DFT results

Formula & Case & Theory & Remark & Result \\
\hline
HCOO on F-precovered Rh(111) (9.9 F/nm²) & cell cross-section 1.01 nm^2 & rev-vdW-DF2 & - & q$_{ads}$ (Bader) -0.28 e; ΔΦ (after minus before adsorption) -0.48 eV; highest harmonic vibrational frequency of the adsorbate 3006 cm^-1 \\
SiH$_{3}$CH$_{3}$ adsorbed on the Cl-precovered (8.5 nm⁻²), Co/Si-terminated CoSi(100) surface & cell cross-section 1.17 nm^2 & rev-vdW-DF2 & the surface itself rearranges & q$_{ads}$ (Bader) 0.01 e; ΔΦ (after minus before adsorption) 0.03 eV; highest harmonic vibrational frequency of the adsorbate 3029 cm^-1 \\
CH$_{3}$O adsorbed on the Al/Ru-terminated RuAl(110) surface & - & rev-vdW-DF2 & - & q$_{ads}$ (Bader) -0.84 e; ΔΦ upon adsorption (1 adsorbate per 1.01 nm²) -0.51 eV; highest harmonic vibrational frequency of the adsorbate 3026 cm^-1 \\
MeCp-precovered Ir(211) (1.6 ligands/nm²) with adsorbed O$_{2}$ & cell cross-section 1.82 nm^2 & rev-vdW-DF2 & an adsorbed state may be short-lived & q$_{ads}$ (Bader) -0.82 e; ΔΦ (after minus before adsorption) 0.16 eV; highest harmonic vibrational frequency of the adsorbate 566 cm^-1 \\
MoF6 adsorbed on Mo(321) precovered with 5.4 Si per nm² & 1.11 nm² cell & rev-vdW-DF2 & - & q$_{ads}$ (Bader) -1.43 e; ΔΦ (after minus before adsorption) 0.98 eV; highest harmonic vibrational frequency of the adsorbate 673 cm^-1 \\
SiHCl3 adsorbed on Si-terminated PtSi(011) (axes b < a < c) precovered with 17.7 Pt per nm² & 1.58 nm² cell & rev-vdW-DF2 & an adsorbed state may be short-lived; it may split as it lands & q$_{ads}$ (Bader) 0.07 e; ΔΦ (after minus before adsorption) -0.29 eV; highest harmonic vibrational frequency of the adsorbate 1917 cm^-1 \\
Hf(NMe2)4 adsorbed on bare β-Si3N4(10-10) & molecularly adsorbed at 0.76 per nm² & r2SCAN+rVV10 & at best metastable, as a reacted form is lower in r2SCAN+rVV10; a bond of the surface opens & adsorbate net charge from Bader analysis 0.01 e; ΔE$_{vac}$ on adsorption -2.41 eV \\
Al(N(CH3)2) adsorbed on Al-terminated NiAl(100) & - & rev-vdW-DF2 & - & q$_{ads}$ (Bader) -0.47 e; ΔΦ upon adsorption (1 adsorbate per 1.0 nm²) -0.52 eV; highest harmonic vibrational frequency of the adsorbate 3000 cm^-1 \\
CH$_{3}$NC(CH$_{3}$)NCH$_{2}$ on O-precovered Ru(10$\bar{1}$5) (3.0 O/nm²) & cell cross-section 1.35 nm^2 & rev-vdW-DF2 & - & q$_{ads}$ (Bader) -0.81 e; ΔΦ (after minus before adsorption) -0.66 eV; highest harmonic vibrational frequency of the adsorbate 3035 cm^-1 \\